DFT results

At the r²SCAN+U level, F6 Fe1 Rb1 (space group R-3, #148) shows a modulus of elasticity in shear of 9 GPa and an E of 24 GPa.
At the r²SCAN+rVV10 level, InAl3As4 (space group R3m) shows a cell volume per atom of 24.0 Å³ per atom.
When ZnO (wurtzite, P63mc) is measured, the bulk modulus is 139 GPa. At the r²SCAN+rVV10 level, zinc monoxide (space group Pnma, #62) shows a bulk modulus B0 of 115 GPa.
According to Boltzmann equation in PET-MAD, on a structure that the potential relaxed and DFT didn't, ordered BeSe0.5S0.5 (space group P-4m2, #115) (temperature: 300) has a relative coherence contribution to the lattice thermal conductivity at room temperature (BTE, machine-learned potential) of 0.09 %, a 4-phonon scattering normalised by total scattering for heat-transporting modes at room temperature (phonon Boltzmann equation, MLFF) of 4.8 %, a κ-weighted median phonon MFP (MLIP, BTE, 300 K) of 217.8 nm, an a-axis lattice thermal conductivity at room temperature (BTE, machine-learned potential) of 92.14 W/m-K, a MLIP-BTE κl ∥ b at room temperature of 92.14 W/m-K and a phonon thermal conductivity along the c axis at room temperature from the BTE with an ML potential of 70.26 W/m-K.